DFT results

| Crystal | Symmetry | lab value | Functional | Result |
|---|---|---|---|---|
| Ba₂CaGe₃Pd₄ | No. 115 | - | r²SCAN | colour CIELAB (L*) 70; colour CIELAB (a*) 14; colour CIELAB (b*) 2; colour CIELAB (C*) 14 |
| C14 Fe₂Mo | - | - | r²SCAN | reflectance (450 nm) 62 %; reflectance (550 nm) 61 %; reflectance (633 nm) 62 %; reflectance (650 nm) 62 % |
| Ni₂Si₂Yb | No. 139 | - | r²SCAN | plasma frequency 3.93 eV; rms Fermi velocity 2.75 ×10⁵ m/s; resistivity times mean free path 10.7 ×10⁻¹⁶ Ω m²; lowest plasma frequency 3.62 eV; highest plasma frequency 4.08 eV; resistivity times mean free path along best axis 9.36 ×10⁻¹⁶ Ω m² |
| In₃Mg₃Zr₂ | No. 47 | - | r²SCAN | mean Bader basin volume (Mg) 7.9 Å³; mean Bader basin volume (Zr) 25.1 Å³; mean Bader basin volume (In) 32.5 Å³ |
| alpha-B₃NdO₆ | - | - | r²SCAN | electrons per atom (filled shells, Nd 5d) 1.1; band centre from the valence band top (filled shells, Nd 5d) -3.08 eV; electrons per atom (filled shells, B 2p) 1.1; band centre from the valence band top (filled shells, B 2p) -5.39 eV; electrons per atom (filled shells, O 2p) 4.9; band centre from the valence band top (filled shells, O 2p) -3.14 eV |
| SiTe | Cmc21 | SiTe (amorphous): optical gap = 1.24 eV (mobility edge to mobility edge transition, pump-probe reflectivity) | HSE06 | theoretical band gap 0.99 eV |
| Co₃PPa | No. 107 | - | r²SCAN | permittivity at 633 nm (ε1) 9.9; permittivity at 633 nm (ε2) 33 |
| C₃Nb₄V₂Zn₃ | No. 15 | - | r²SCAN | volume 13.5 Å³ per atom |
| LaNiZn3 | Cmcm | - | r²SCAN | permittivity at 633 nm (ε1) -6.4; permittivity at 633 nm (ε2) 18 |
| Au₆MnSn | No. 12 | - | r²SCAN | site moments (Mn) 4.34 μB |
| Br₃In₂Li | No. 62 | - | r²SCAN+rVV10 | electrons per atom (filled shells, In 5s) 1.9; band centre from the valence band top (filled shells, In 5s) -2.56 eV; electrons per atom (filled shells, In 5p) 0.9; electrons per atom (filled shells, Br 4p) 5.5; band centre from the valence band top (filled shells, Br 4p) -2.65 eV |
| CNb₃Zn | No. 63 | - | r²SCAN | states at the Fermi level 0.59 per eV per atom |